With rev-vdW-DF2//r2SCAN+rVV10, we obtain for the reaction Co(C5H5)* + H2 → CoH* + CpH on TiN(111), with a full layer of O in the places of the next N, and H on one O in three, carrying the product of O-H* + CoCp2 → O-Co(C5H5)* + CpH (0.93 nm² cell) (remark: not checked against measurements; the precursor's own reaction is doubtful; the reference surface isn't in its lowest form) a desorption energy of the gaseous product of 1.92 eV.
Calculations on the reaction N-H* + Ni(dmap)2 → N-Ni(dmap)* + Hdmap (Ni(dmap)2 = bis(1-dimethylamino-2-propoxo)nickel) on a-Si3N4 slab terminated by NH2 (4.3 nm⁻²) and NH (4.3 nm⁻²) (2.33 nm² cell) with ωB97M-V//r2SCAN+rVV10 (remark: not checked against measurements; a structure isn't fully relaxed; its edge-sharing tetrahedra may be unusually reactive; its electronic state is in doubt; one patch of a glass that a learned potential made; the slab has a lower form) yield a desorption energy of the gaseous product of 1.16 eV.
With optB88-vdW//r2SCAN+rVV10, we obtain for the reaction Mo(C6H6)2 → Mo(C6H6)* + C6H6 on amorphous TiO2 with 4.1 OH per nm² (1.46 nm² cell) (remark: not checked against measurements; its electronic state is in doubt; one patch of a glass that a learned potential made) a desorption energy of the gaseous product of 0.67 eV.